| compound | symmetry | system | theory | remark | result | experiment |
|---|---|---|---|---|---|---|
| CoNiB | Fmmm, orthorhombic | - | DFT-PBE | - | magnetic moment per atom 0.21 μ_B/atom | - |
| GeSe2 | - | Sb_Ge in a sheet, 1 out of 12 | PET-OMAD-S (machine-learned potential) | - | ΔE_sub 0.08 eV | - |
| (010) InSn surface | C2/m, monoclinic | 10.1 Å thick layer | PET-OMAD-S (machine-learned potential) | doubtful | surface energy σ 0.46 J/m² | - |
| (010) Ta2O5 surface | Cmmm, orthorhombic | 13.0 Å thick layer | HSE03 | - | E_vac − E_VBM 6.47 eV | - |
| (110) B2 KCl surface | - | 7.9 Å thick layer | DFT-PBEsol | - | E_vac − E_VBM 5.52 eV | KCl (Fm-3m): ionisation energy = 8.72 eV (photoelectric threshold) |
| ordered HgS0.5Te0.5 | R3m, rhombohedral | - | DFT-PBEsol | - | cell length a 4.383 Å; lattice parameter c 21.57 Å; mass density 7.783 g/cm3; nearest-neighbor distance averaged over all atoms 2.616 Å; separation of the closest pair of atoms 2.531 Å | - |
| CsCl-type CsBr | Pm-3m | (110) surface, 9.0 Å film | WC | - | calculated electronic band gap 3.98 eV | bulk CsBr (CsCl type, Pm-3m): band gap = 7.3 eV (mostly low-temperature values) |
| TiNbCN | P4/mmm, tetragonal | - | DFT-PBEsol | without LO-TO splitting | highest Γ-point phonon frequency 612 cm⁻¹ | - |
| (100) Ag2HgSiTe4 surface | I-42m, tetragonal | 9.4 Å thick layer | DFT-r2SCAN | - | E_vac − E_CBM 4.94 eV | - |
| (10-10) Zr2CN surface | R-3m, rhombohedral | 5.7 Å thick layer | DFT-PBEsol | - | DOS near EF (about ±0.2 eV) 0.602 states/eV per atom | - |
| LuB6 | Pm-3m | - | DFT-r2SCAN | - | DOS near EF (about ±0.4 eV) 0.114 states/eV per atom | - |
| ordered Zn0.25Cd0.75Ge0.5Si0.5O3 | P1, triclinic | - | MACE-MPA-0 (machine-learned potential) | - | cell volume per atom 9.9 Å³/atom | - |
| LiMnRhO4 | Imma, orthorhombic | - | DFT-r2SCAN | - | largest atomic spin magnetic moment 2.898 μB | - |
| ordered In1.5Al1.5N2P | P3m1, trigonal | - | DFT-r2SCAN | - | DOS near EF (about ±0.4 eV) 0.064 states/eV per atom | - |
| ZrTiO4 | P21/m | (010) surface, 5.4 Å film | DFT-PBEsol | - | E_vac − E_CBM 3.93 eV | - |
| MgCd4ZnSe6 | Pm | - | rev-vdW-DF2 | - | calculated max. energy gap near EF 0.840 eV; calculated energy of the lowest unoccupied state relative to the highest occupied state 0.840 eV | - |
| ordered ZnS0.25Se0.25Te0.5 | P-42m, tetragonal | S_i^0, 32-atom host supercell, chemical potentials taken from the elemental phases | DFT-r2SCAN | - | ΔEf 0.97 eV | - |
| (11-20) Sr2OS surface | R-3m, rhombohedral | 7.9 Å thick layer | DFT (LDA) | - | E_vac − E_VBM 3.81 eV | - |
| (111) Rh surface | - | 10.9 Å thick layer | DFT-r2SCAN | doubtful: it includes the strain energy of another functional's geometry | surface energy σ 2.16 J/m² | - |
| Cu3TeS3Cl | R3m | O substituting for Cl, under +0.8% of biaxial strain in the (0001) plane, 1 in 4 | r2SCAN+rVV10 | doubtful: it includes the strain energy of another functional's geometry | ΔE_sub 0.87 eV | - |
| HfTi2Nb3N6 | C2/m | - | PW91 | doubtful: it includes the strain energy of another functional's geometry | formation energy per atom -1.41 eV per atom | - |
| ordered Sn0.5Ge0.5Sb2Se4 | - | freestanding sheet | DFT-PBEsol | - | formation energy per atom -0.25 eV per atom | - |
| PdCo3Ni3AgIn4 | Pm | - | DFT-PBEsol | - | DOS near EF (about ±0.4 eV) 0.996 states/eV per atom; near-EF spin polarization -40.46 %; largest atomic spin magnetic moment 1.486 μB | - |
| (11-20) ordered In0.5Al0.5N surface | P3m1, trigonal | 6.6 Å thick layer | PBE0@PBE | - | calculated electronic band gap 2.91 eV | In0.5Al0.5N (alloy, wurtzite, P63mc): optical gap = 2.56 eV (film, sputtered on sapphire, degenerate n-type 10^20-10^21 cm-3, Burstein-Moss shifted) |
| cubic BaSnO3 | Pm-3m, cubic | K_Ba, 1 out of 7 | DFT-PBEsol | - | cell length a 4.132 Å; mean distance between the dopant and its 12 nearest neighbours 2.977 Å; ΔV_atom/V_atom -0.192 % | - |
| Sr5SbP2O12 | P2/m | - | SevenNet-0 (machine-learned potential) | - | cell volume per atom 12.7 Å³/atom | - |
| (010) InGaAlN3 surface | Cm, monoclinic | 9.8 Å thick layer | DFT (LDA) | doubtful: it includes the strain energy of another functional's geometry | surface energy σ 1.97 J/m² | - |
| SrAgNiAs2 | I-4m2, tetragonal | +2% biaxial strain in the (001) plane | r2SCAN+rVV10 | - | DOS near EF (about ±0.4 eV) 0.369 states/eV per atom | - |
| (101) PdPb2 surface | I4/mcm, tetragonal | 4.5 Å thick layer | DFT-PBE | - | DOS near EF (about ±0.2 eV) 0.512 states/eV per atom | - |
| (100) Te5Se surface | C2, monoclinic | 5.9 Å thick layer | DFT-HSE06 | - | calculated smallest direct gap 1.166 eV | - |
| ordered Hf0.75Ti0.25O2 | I-42m, tetragonal | F_i^0, 24-atom host supercell, chemical potentials taken from the elemental phases | DFT-PBEsol | - | ΔEf 0.67 eV | - |
| Hf2Zr4Ni3Pt3Ge6 | P-4m2, tetragonal | - | PET-OMat-S (machine-learned potential) | - | bulk modulus B0 134 GPa | - |